- amorphous SiO₂ surface with an OH density of 4.1 nm⁻², reaction O-H* + Ru(acac)2(CO)2 → O-Ru(acac)(CO)2* + Hacac (Ru(acac)2(CO)2 = bis(acetylacetonato)dicarbonylruthenium) at a full inhibitor layer of (dimethylamino)trimethylsilane (bound by SiMe3(NMe2) + H* → SiC3H9* + C2H7N; 2.8 per nm²), less one molecule per cell,, 1.45 nm² cell, gas at 10 Pa: transition-state theory on HSE06-D3(BJ)//r2SCAN+rVV10 (remark: not checked against measurements; from a constrained structure, not a true saddle; one patch of a glass that a learned potential made; the slab has a lower form; the top may be a constrained point on the way into the layer; with estimated vibrations) log10(k_rev/s⁻¹) at 250 °C 5.5, log10 of the reactive sticking coefficient at 250 °C -16.8
- bare TiN(100), reaction [C4H10O3P]* + Mo(cht)(CO)3 → [C4H10O3P]Mo(cht)(CO)2* + CO (Mo(cht)(CO)3 = tricarbonyl(cycloheptatriene)molybdenum) at a full inhibitor layer of butylphosphonic acid (bound by BuPO3H2 → PC4H10O3* + ½ H2; 5.6 per nm²), less one molecule per cell,, 1.78 nm² cell, gas at 10 Pa: transition-state theory on r2SCAN+rVV10 (remark: not checked against measurements; a higher saddle may lie on the way; a spectator ligand has slipped on or left its metal; with estimated vibrations) log10(k_rev/s⁻¹) at 250 °C 9.8, log10 of the reactive sticking coefficient at 250 °C -34.7
- amorphous Al₂O₃ surface with an OH density of 7.2 nm⁻², reaction [C6H5N]H* + Mo(NtBu)2(NMe2)2 → [C6H5N]Mo(NtBu)2(NMe2)* + HNMe2 (Mo(NtBu)2(NMe2)2 = bis(tert-butylimido)bis(dimethylamido)molybdenum) at a full inhibitor layer of aniline (bound by aniline + OH* → C6H6N* + H2O; 4.5 per nm²), less one molecule per cell,, 1.11 nm² cell, gas at 10 Pa: transition-state theory on r2SCAN+rVV10 (remark: not checked against measurements; one patch of a glass that a learned potential made; the slab has a lower form; with estimated vibrations) log10(k_rev/s⁻¹) at 250 °C 9.2, log10 of the reactive sticking coefficient at 250 °C -27.8
- clean Ru(0001), reaction MoCl5 → MoCl4* + Cl* at a full inhibitor layer of aniline (bound by aniline → C6H6N* + ½ H2; 1.9 per nm²), 1.57 nm² cell, gas at 10 Pa: transition-state theory on rev-vdW-DF2//r2SCAN+rVV10 (remark: not checked against measurements; an unconfirmed saddle; other bonds change too; the inhibitors move aside, over an unknown barrier; with estimated vibrations) log10(k_rev/s⁻¹) at 400 °C 6.6
- amorphous HfO₂ surface with an OH density of 6.7 nm⁻², reaction O-H* + Hf(OtBu)4 → O-Hf(OtBu)3* + tBuOH (Hf(OtBu)4 = tetrakis(tert-butoxo)hafnium) at a full inhibitor layer of (dimethylamino)trimethylsilane (bound by SiMe3(NMe2) + H* → SiC3H9* + C2H7N; 2.5 per nm²), less one molecule per cell,, 1.19 nm² cell, gas at 10 Pa: transition-state theory on rev-vdW-DF2//r2SCAN+rVV10 (remark: not checked against measurements; one patch of a glass that a learned potential made; with estimated vibrations) log10(k_rev/s⁻¹) at 250 °C 12.3, log10 of the reactive sticking coefficient at 250 °C -16.4
- clean Cu(111), reaction [C4H9N]H* + RuO4 → [C4H9N]ORuO2(OH)* at a full inhibitor layer of butylamine (bound by BuNH2 → C4H10N* + ½ H2; 6.1 per nm²), 1.48 nm² cell, gas at 10 Pa: transition-state theory on r2SCAN+rVV10 (remark: not checked against measurements; an unconfirmed saddle; with estimated vibrations) log10(k_rev/s⁻¹) at 250 °C -2.9, log10 of the reactive sticking coefficient at 250 °C -8.0
- bare Mo(110), reaction Mo(NtBu)2(NMe2)2 → Mo(NtBu)2(NMe2)* + NMe2* (Mo(NtBu)2(NMe2)2 = bis(tert-butylimido)bis(dimethylamido)molybdenum) at a full inhibitor layer of acetylacetone (enol) (bound by Hacac → C5H7O2* + ½ H2; 3.3 per nm²), less one molecule per cell,, 1.54 nm² cell, gas at 10 Pa: transition-state theory on rev-vdW-DF2//r2SCAN+rVV10 (remark: not checked against measurements; a product has no bond to the surface, and might desorb; with estimated vibrations) log10(k_rev/s⁻¹) at 250 °C -0.1
- bare W(110), reaction MoCl5 → MoCl4* + Cl* at a full inhibitor layer of iodoethane (bound by EtI → C2H4* + I* + ½ H2; 2.7 per nm²), less one molecule per cell,, 1.48 nm² cell, gas at 10 Pa: transition-state theory on rev-vdW-DF2//r2SCAN+rVV10 (remark: not checked against measurements; an unconfirmed saddle; its electronic state is in doubt; the inhibitors move aside, over an unknown barrier; the reference layer relaxed to a lower form; with estimated vibrations) log10(k_rev/s⁻¹) at 400 °C 10.8
- amorphous Si3N4 with 4.3 NH2 and 4.3 NH per nm², reaction NH2* + aniline → NHPh* + NH3, 1.16 nm² cell, gas at 10 Pa: transition-state theory on ωB97M-V//r2SCAN+rVV10 (remark: r2SCAN+rVV10 missed its lab check on sticking probabilities; its edge-sharing tetrahedra may be unusually reactive; one patch of a glass that a learned potential made; the slab has a lower form; with estimated vibrations) log10(k_rev/s⁻¹) at 250 °C -5.3, log10 of the reactive sticking coefficient at 250 °C -16.2
- amorphous Ta2O5 with 4.7 OH per nm², reaction [C2H5O]* + Hf(NMe2)4 → NMe2* + [C2H5O]Hf(NMe2)3 (Hf(NMe2)4 = tetrakis(dimethylamido)hafnium) at a full inhibitor layer of ethanol (bound by EtOH + OH* → C2H5O* + H2O; 4.7 per nm²), 1.27 nm² cell, gas at 10 Pa: transition-state theory on r2SCAN+rVV10 (remark: not checked against measurements; from a constrained structure, not a true saddle; in the adsorbed product the ligand only bridges to the surface; one patch of a glass that a learned potential made; the products lie above the transition state; the slab has a lower form; with estimated vibrations) log10(k_rev/s⁻¹) at 250 °C 3.6
- clean C54-TiSi₂(001) surface, reaction RuCpEt(CO)2 → C9H9O2Ru* + H* (by C-H scission; RuCpEt(CO)2 = dicarbonyl(cyclopentadienyl)(ethyl)ruthenium), 1.57 nm² cell, gas at 10 Pa: transition-state theory on r2SCAN+rVV10 (remark: this method missed its lab check on sticking probabilities; the product is barely a minimum; the slab has a lower form; with estimated vibrations) log10(k_rev/s⁻¹) at 250 °C 12.9
- hydroxylated monoclinic ZrO₂(1̄11) with 4.5 bridging OH nm⁻², reaction [C4H10O3P]H* + Hf(NMe2)4 → [C4H10O3P]Hf(NMe2)3* + HNMe2 (Hf(NMe2)4 = tetrakis(dimethylamido)hafnium) at a full inhibitor layer of butylphosphonic acid (bound by BuPO3H2 + OH* → PC4H10O3* + H2O; 4.5 per nm²), 1.33 nm² cell, gas at 10 Pa: transition-state theory on r2SCAN+rVV10 (remark: not checked against measurements; a product has no bond to the surface, and might desorb; an unconfirmed saddle; other bonds change too; the reference layer relaxed to a lower form; with estimated vibrations) log10(k_rev/s⁻¹) at 250 °C 0.7
- wurtzite CoO(0001) with 5.7 bridging OH per nm² (a model of native cobalt oxide), reaction MoF6 → MoF5* + F*, 1.40 nm² cell, gas at 10 Pa: transition-state theory on r2SCAN+rVV10 (remark: this method missed its lab check on sticking probabilities; a higher saddle may lie on the way; a lower path may exist; a structure isn't fully relaxed; other bonds change too; the saddle may be that of another motion) log10(k_rev/s⁻¹) at 250 °C 3.5
- amorphous WO₃ with an OH density of 4.1 nm⁻², as a model of native W oxide, reaction C4H9S* + H2 → BuSH + H* at a full inhibitor layer of butanethiol (bound by BuSH + OH* → C4H9S* + H2O; 4.1 per nm²), 1.46 nm² cell, gas at 10 Pa: transition-state theory on optB88-vdW//r2SCAN+rVV10 (remark: r2SCAN+rVV10 missed its lab check on layers' densities and losses; one patch of a glass that a learned potential made) log10(k_rev/s⁻¹) at 250 °C 7.5, log10 of the desorption rate constant of the gaseous product in s⁻¹ at 250 °C 12.8, log10 of the reactive sticking coefficient at 250 °C -17.3